r2SCAN with HSE06 band edges predicts that C_N in ordered Sc0.125Al0.875N in Cm, no. 8 (ordered alloy, Wyckoff 4b, NN: 3 Al + 1 Sc, d_avg = 1.91 Å) (remark: a charge may not be stable; an unsure finite-size correction; the carriers may be the host's own; the host's gap may be too narrow; this method missed its lab check) has a trap level Et − Ev (5+/4+) of 0.22 eV and a trap depth Ec − Et (5+/4+) of 5.13 eV.
HSE06 predicts that Ta_i in bixbyite In2O3 (remark: a lower state may be missing; spin-orbit coupling matters here, and is left out; may be too deep; less sure for a partly filled d or f shell; an unsure finite-size correction; the host's gap may be too narrow; a less sure level; this method missed its lab check) has a trap level Et − Ev (5+/4+) of 1.92 eV and a trap depth Ec − Et (5+/4+) of 0.69 eV.
DD-RSH-CAM predicts that W_Mg in rutile MgF2 (remark: spin-orbit coupling matters here, and is left out; less sure for a partly filled d or f shell; the carriers may be the host's own; a charge may not be stable; the host's gap may be too wide) has a trap level Et − Ev (4+/3+) of 3.36 eV, a trap depth Ec − Et (4+/3+) of 10.85 eV, a trap level Et − Ev (3+/2+) of 4.45 eV and a trap depth Ec − Et (3+/2+) of 9.76 eV.
DD-r2SCAN predicts that the V_Ge–Sb_Si center in zincblende Si0.5Ge0.5 (chemically ordered alloy, total spin moment of 0 μ_B in the -1 charge state and 1 μ_B in the -2 charge state) (remark: it has rearranged away from the named sites; the same atoms are lower as another defect) has a trap level Et − Ev (−/2−) of 0.58 eV and a trap depth Ec − Et (−/2−) of 0.52 eV.
DD-RSH-CAM + a hydrogenic model with r2SCAN's band mass gives Na_i in CdI2-type HfS2 (remark: a lower state may be missing; this method missed its lab check) a trap level Et − Ev (+/0) of 2.02 eV and a donor ionization energy (+/0) of 0.02 eV.
G₀W₀@r2SCAN + r2SCAN relaxation energies predicts that S on C's site in C in Fd-3m (remark: the host's gap may be too narrow; not converged with the cell's size; not checked against measurements) has a trap level Et − Ev (+/0) of 3.90 eV and an acceptor ionization energy (0/−) of 5.43 eV.
HSE06 predicts that an adatom of Bi on free-standing monolayer 2H-MoS2 (remark: the carrier is lower when delocalised; such values missed their lab check) has an acceptor ionization energy (0/−) of 2.70 eV, a trap depth Ec − Et (0/−) of -0.48 eV and a defect level ε(0/-1) with respect to the vacuum level of -3.68 eV.
HSE06 gives Br_N in α-Si3N4 (Wyckoff 6c, CN = 3 (Si), d_avg = 1.73 Å) (remark: a charge may not be stable; the host's gap may be too narrow) an acceptor ionization energy (0/−) of 3.67 eV, a trap depth Ec − Et (0/−) of 2.46 eV, a trap level Et − Ev (−/2−) of 3.82 eV and a trap depth Ec − Et (−/2−) of 2.31 eV.
HSE06 predicts that N on O's site in amorphous InGaZnO4 (cooled at 270 K/ps) (at an O site originally bonded to Zn at 1.89 Å, Zn at 1.95 Å, Zn at 2.10 Å, In at 2.17 Å) (remark: a learned potential made the glass; not checked against measurements, and a related check on crystals missed; one site in one model) has a trap level Et − Ev (+/−) of 1.42 eV.
rev-vdW-DF2 gives Fe interstitial within a freestanding 2H-MoTe2 monolayer (remark: such values missed their lab check) a trap level Et − Ev (2+/+) of -0.54 eV, a trap depth Ec − Et (2+/+) of 1.65 eV, a defect level ε(+2/+1) with respect to the vacuum level of -5.62 eV, a trap level Et − Ev (+/0) of 0.37 eV, a donor ionization energy (+/0) of 0.74 eV and a defect level ε(+1/0) with respect to the vacuum level of -4.71 eV.
HSE06 gives W_Ga in zincblende GaSb in F-43m, no. 216 (remark: an unsure finite-size correction; spin-orbit coupling matters here, and is left out; less sure for a partly filled d or f shell; a charge may not be stable) an acceptor ionization energy (0/−) of 0.80 eV and a trap depth Ec − Et (0/−) of 0.08 eV.
HSE06 gives Na_W in 2H-WSe2 in P63/mmc, no. 194 an acceptor ionization energy (0/−) of 0.48 eV, a trap depth Ec − Et (0/−) of 1.04 eV, a trap level Et − Ev (−/2−) of 0.93 eV and a trap depth Ec − Et (−/2−) of 0.59 eV.